* Mo at the Rh/α-Al2O3 coincidence phase boundary, (111) plane of Rh against the Al-terminated (0001) plane of α-Al2O3, lowest-energy site, one solute atom per 0.75 nm², 3:1 surface unit cell match, twist angle 30°, Al2O3 strain -2.2% and -2.2%: r²SCAN (remark: an idealized interface, with no sites tried inside the Al2O3; the host has moments that may be an artifact) nearest Rh neighbour distance from the Mo solute 2.62 angstrom, Bader charge of solute Mo 1.11 e, V_Vor(Mo solute) 13.3 Å³
* Mo in fcc Rh at the Σ = 11 symmetric tilt boundary, GB plane (113), rotation axis [1-10], preferred segregation site, areal solute density 1/0.84 nm⁻²: r²SCAN nearest Rh neighbour distance from the Mo solute 2.49 angstrom, Bader charge of solute Mo 1.08 e, V_Vor(Mo solute) 13.8 Å³